Calculated properties

Ca<sub>3</sub>MnO<sub>4</sub> (Pmmm) | r2SCAN+U | mean Bader charge (Ca) 1.52 e | mean Bader charge (Mn) 1.45 e | mean Bader charge (O) -1.50 e
Rb<sub>2</sub>EuMgSb<sub>2</sub> (P-4m2) | r2SCAN+rVV10 | mean Bader charge (Rb) 0.73 e | mean Bader charge (Eu) 1.20 e | mean Bader charge (Mg) 1.41 e | mean Bader charge (Sb) -2.03 e
L12 MnPd3 (Pm-3m) | r2SCAN | mean Bader charge (Mn) 0.98 e | mean Bader charge (Pd) -0.33 e
La<sub>3</sub>Ga<sub>5</sub>NbO<sub>14</sub> (C2) | r2SCAN | mean Bader charge (La) 2.23 e | mean Bader charge (Ga) 1.92 e | mean Bader charge (Nb) 2.50 e | mean Bader charge (O) -1.34 e
MgTiRhAl (F-43m) | r2SCAN | mean Bader charge (Mg) 1.54 e | mean Bader charge (Ti) 1.17 e | mean Bader charge (Rh) -3.38 e | mean Bader charge (Al) 0.67 e
TiPt<sub>8</sub>Cu<sub>2</sub> (C2/m) | r2SCAN | mean Bader charge (Ti) 1.71 e | mean Bader charge (Pt) -0.32 e | mean Bader charge (Cu) 0.41 e
RbNa4Ag3F12 (Im-3) | r2SCAN | mean Bader charge (Rb) 0.91 e | mean Bader charge (Na) 0.90 e | mean Bader charge (Ag) 1.31 e | mean Bader charge (F) -0.70 e
Y<sub>3</sub>Pd<sub>3</sub>In<sub>2</sub>Sn (Amm2) | r2SCAN | mean Bader charge (Y) 1.69 e | mean Bader charge (Pd) -1.39 e | mean Bader charge (In) -0.26 e | mean Bader charge (Sn) -0.36 e
AlPS4 (P-42c) | r2SCAN+rVV10 | mean Bader charge (Al) 2.35 e | mean Bader charge (P) 1.45 e | mean Bader charge (S) -0.95 e
TlMgMnTe<sub>3</sub> (P2<sub>1</sub>/m) | r2SCAN+rVV10 | mean Bader charge (Tl) 0.50 e | mean Bader charge (Mg) 1.60 e | mean Bader charge (Mn) 0.93 e | mean Bader charge (Te) -1.01 e
Rh<sub>3</sub>Ir<sub>2</sub>Pt<sub>3</sub> (Immm) | r2SCAN | mean Bader charge (Rh) 0.18 e | mean Bader charge (Ir) 0.04 e | mean Bader charge (Pt) -0.20 e
TiPt (Cmcm) | r2SCAN | mean Bader charge (Ti) 1.58 e | mean Bader charge (Pt) -1.58 e
Rb<sub>11</sub>O<sub>5</sub>I (C2/m) | r2SCAN+rVV10 | mean Bader charge (Rb) 0.75 e | mean Bader charge (O) -1.48 e | mean Bader charge (I) -0.81 e
ordered Zr<sub>0.5</sub>Ti<sub>0.5</sub>Al<sub>2</sub> (F-43m) | r2SCAN | mean Bader charge (Zr) 0.94 e | mean Bader charge (Ti) 0.90 e | mean Bader charge (Al) -0.46 e
RbGdCdS<sub>3</sub> (Cmcm) | r2SCAN+rVV10 | mean Bader charge (Rb) 0.84 e | mean Bader charge (Gd) 1.93 e | mean Bader charge (Cd) 0.76 e | mean Bader charge (S) -1.18 e
CaAuSb (R3m) | r2SCAN+rVV10 | mean Bader charge (Ca) 1.44 e | mean Bader charge (Au) -0.99 e | mean Bader charge (Sb) -0.45 e
BaSrIr<sub>2</sub>Si<sub>2</sub> (P4mm) | r2SCAN+rVV10 | mean Bader charge (Ba) 1.05 e | mean Bader charge (Sr) 1.15 e | mean Bader charge (Ir) -1.54 e | mean Bader charge (Si) 0.44 e
Sc<sub>2</sub>RuZnC (P4/mmm) | r2SCAN | mean Bader charge (Sc) 1.61 e | mean Bader charge (Ru) -0.58 e | mean Bader charge (Zn) -0.98 e | mean Bader charge (C) -1.66 e
Mg3PdCu (Cmcm) | r2SCAN | mean Bader charge (Mg) 1.40 e | mean Bader charge (Pd) -2.64 e | mean Bader charge (Cu) -1.57 e
LiOsCl<sub>6</sub> (C2/m) | r2SCAN+rVV10 | mean Bader charge (Li) 0.91 e | mean Bader charge (Os) 1.72 e | mean Bader charge (Cl) -0.44 e
Li<sub>8</sub>PbO<sub>6</sub> (R-3) | r2SCAN | mean Bader charge (Li) 0.88 e | mean Bader charge (Pb) 2.02 e | mean Bader charge (O) -1.51 e
Ca<sub>2</sub>CuFeO<sub>3</sub>Se (P4/nmm) | r2SCAN | mean Bader charge (Ca) 1.57 e | mean Bader charge (Cu) 0.34 e | mean Bader charge (Fe) 1.72 e | mean Bader charge (O) -1.37 e | mean Bader charge (Se) -1.08 e
Rh<sub>2</sub>FeAl (P4/mmm) | r2SCAN | mean Bader charge (Rh) -1.37 e | mean Bader charge (Fe) 0.70 e | mean Bader charge (Al) 2.05 e
Pt<sub>2</sub>NiIn (P4/mmm) | r2SCAN | mean Bader charge (Pt) -0.63 e | mean Bader charge (Ni) 0.26 e | mean Bader charge (In) 1.01 e